We ran ωB97X-D3(BJ) on the gas-phase formation of SiH(CH3)3 and GeH3CH3 from Si(CH3)4 and GeH4 via ligand exchange and found that its r(Si–C) of the reacting bond in the first reactant is 1.88 Å, its first-reactant Mayer bond order for the Si–C bond that undergoes reaction is 1.12, its Si Hirshfeld charge (first reactant) is 0.39 e, its second reactant's reacting Ge–H bond length is 1.53 Å, its Mayer's bond order for the reacting germanium-hydrogen bond in the second-listed reactant is 0.96 and its Hirshfeld charge of the germanium atom in the second reactant is 0.24 e.
We ran G0W0@ωB97X-D3(BJ)//ωB97X-D3(BJ) on gaseous GaCl3(NH3) (name: amminetrichlorogallium) and found that its EB of occupied level 1 (numbered from the HOMO, degenerate levels grouped) is 11.3 eV.
When a Ga atom (bonded to 4 O at 1.81 to 1.87 Å) (the 3rd highest in coupling of 3 such) in amorphous In-Ga-Zn oxide (In:Ga:Zn = 2:3:1) (defect-free, quenched sample 7) is calculated with r²SCAN (remark: such values missed their lab check; a learned potential made the glass; the sign means little, as η is near 1), the C_Q(⁷¹Ga) is -10.9 MHz and the ηQ is 0.96.
We ran RPBE//rev-vdW-DF2 on the reaction HfCl4(g) + 3 SiH3CH3(g) → HfSi(s) + 2 SiCl2(g) + 3 H2(g) + 3 CH4(g) (remark: this method missed its lab check, putting depositions too far uphill) and found that its ΔE_elec of reaction is 2.84 eV, its reaction free energy at 200 °C with each gas at 1 bar is 0.62 eV, its reaction free energy at 300 °C with each gas at 1 bar is 0.17 eV and its reaction free energy at 400 °C with each gas at 1 bar is -0.28 eV.
When S substituting for O in tetragonal rutile SnO2 (spin magnetic moments of 0 and 1 μB in charge states +2 and +1, respectively, metastable in charge state +2) is calculated with r²SCAN (remark: one charge is never the lowest (negative U); this method missed its lab check), the (2+/1+) double donor level above the valence band is 0.03 eV and the (2+/1+) double donor level below the conduction band is 1.75 eV.
We ran r²SCAN on interstitial Li at the P core of the 90° Shockley partial in InP [F-43m] (Burgers vector 1/6⟨112⟩, line along ⟨110⟩, glide plane (111), core structure: glide set, with the double-period reconstruction, one defect per 16.7 Å of line) (remark: this method missed its lab check in Si; includes the potential of a charged line, which depends on the cell) and found that its dislocation binding energy for a Fermi level 0.49 eV above the valence band maximum, positive if attractive is -0.10 eV and its dislocation binding energy for a Fermi level 1.03 eV above the valence band maximum, positive if attractive is 0.55 eV.
When the Ca-In pair (Ca_Ga–In_Ga) in β-Ga2O3 [C2/m] (charge -1, on the Ga site with 6 O at 1.94 to 2.07 Å, atom: Ca with 6 O at 2.16 to 2.33 Å, part of the defect) is calculated with HSE06 ΔSCF on r²SCAN geometries (remark: such values missed their lab check, which had only other elements), the Ca 2p XPS chemical shift vs. Ca on the Ga site (q = -1) is 0.04 eV.
When the reaction O-H* + ZnEt2 → O-ZnEt* + C2H6 (first ligand exchange) on GaAs(110), with one OH on each top Ga and one H on each top As (1.35 nm² cell) is calculated with RPBE//r²SCAN+rVV10 (remark: not checked against measurements), the adsorption energy before reaction (negative if bound) is 0.39 eV, the reaction energy from separated reactants to separated products is -0.70 eV, the E_rxn with the gaseous product still adsorbed, relative to the separated reactants is -0.53 eV and the energy cost of desorbing the gaseous product from the surface is -0.17 eV.
When an As dangling bond (backed by one As, one Ga and one In) near the interface of Al2O3 on As-terminated In0.5Ga0.5As(001) (1.4 Å into the In0.5Ga0.5As from interface 2, the lower As-terminated (001) face of In0.5Ga0.5As against Al2O3, total charge 0, reaction: among the atoms of As-H + HF, a step that breaks As-H, As-H and Al-F and forms As-F and H-H) is calculated with r²SCAN+rVV10 (remark: one path at one site in one model; the end is hardly a minimum; not checked against measurements), the energy of the final state relative to the initial state is 2.13 eV.
When the Sr-vacancy pair (Sr_Zr–V_O) in monoclinic ZrO2 (charge -1, spin 1/2, on the O site with 3 Zr at a mean 2.09 Å, about C1 symmetry, nucleus: Zr with 6 O at 2.00 to 2.28 Å, 3.59 Å from the atom with the most spin) is calculated with DD-PBE0 on HSE06 geometries (remark: hardly checked against measurements for such a metal; much of the isotropic part may be the PAW potential's error; the isotropic part is numerically unsure by about 3 MHz; the orbital term is left out, and may be large; the isotropic part lacks core polarization), the isotropic component of the ⁹¹Zr hyperfine tensor is -68.1 MHz.
We ran r²SCAN+rVV10 on the reaction ZrI2* + F* + HI(g) → ZrI3* + HF(g) at a top Zr atom (originally bonded to 6 F; already out on the surface, 6.4 Å from its lattice site) on fluorinated m-ZrO2(-111) with 18.0 F/nm² (for a reconstructed variant of the surface, lateral cell area 1.33 nm²) (remark: not checked against measurements; a state may be metastable; the surface has many rebuilt forms, and lower ones may exist; the surface is metastable, as it has a lower form) and found that its reaction energy of the ligand's uptake is 0.36 eV.
When a single Ir adatom on Ir(111) with 1/4 ML of adsorbed C is calculated with transition-state theory on r²SCAN+rVV10 (remark: not checked against measurements; the search for paths was incomplete; a lower route may have been missed; the added element's arrangement is assumed), the surface-diffusion hop rate per path, lowest-barrier direction, 25 °C is 8.3e-18 s⁻¹, the surface-diffusion hop rate per path, lowest-barrier direction, 100 °C is 8e-12 s⁻¹, the surface-diffusion hop rate per path, lowest-barrier direction, 250 °C is 5.3e-05 s⁻¹ and the surface-diffusion hop rate per path, lowest-barrier direction, 400 °C is 0.32 s⁻¹.
When a surface Ti atom (bonded to 4 O, and to 2 F of the adsorbate; 0.8 Å below the adsorbate-free surface's top heavy atom) beside reacted NF3 (split into NO (with O from the slab, with no bond to the surface) and 3 × F (on Ti)) on bare anatase TiO2(101) (coverage 0.86 per nm²) is calculated with r²SCAN+rVV10 (remark: other products may be lower), the shortest Ti–O bond length is 1.87 Å, the largest bonded Ti–O distance is 1.97 Å, the shortest Ti–F bond length to the adsorbate is 1.95 Å and the distance from Ti to its farthest bonded F neighbour in the adsorbate is 2.12 Å.
When an extra Ir atom in amorphous Hf2Si2O5N2 (charge +1, Fermi level at mid-gap, mean over cells' lowest sites) is calculated with HSE06 on r²SCAN geometries (remark: not checked against measurements; a learned potential made the glass), the solution energy referenced to the isolated Ir atom is -3.85 eV.
When the In–vacancy pair (In_Ge–V_Ge) in diamond-cubic Ge (using measured cell parameters, net charge -3) is calculated with r²SCAN (remark: such values missed their lab check; one k-point can split like atoms by about 0.3 eV), the initial-state Ge 2p core-level binding-energy shift relative to the perfect crystal, averaged over 6 atoms 2.8 Å from the defect center is -0.93 eV, the initial-state Ge 2p core-level binding-energy shift relative to the perfect crystal, averaged over 5 atoms 4.2 Å from the defect center is -0.72 eV, the initial-state ΔEB(Ge 2p) w.r.t. perfect crystal (avg. of 5 atoms at r = 4.9 Å from defect center, lower-valued of 2 site types at this r) is -0.44 eV and the Ge 2p BE(defective) − BE(pristine), initial state only, single atom, higher-valued of 2 kinds of site at 4.9 Å from the defect centre is -0.41 eV.
We ran HISS on N on O's site near the interface of amorphous Al2O3 on amorphous InGaZn4O7 (0.3 Å into the amorphous Al2O3 from interface 1, at a site bonded to 1 Al + 1 Ga + 2 Zn) (remark: one site in one model; includes a wider rearrangement of the stack; not converged with the cell's size; an unsure charge correction; the same calculation in HSE06 missed its lab check) and found that its trap energy ET − EV for the +5/+4 transition, with respect to the a-InGaZn4O7 valence band is 1.17 eV.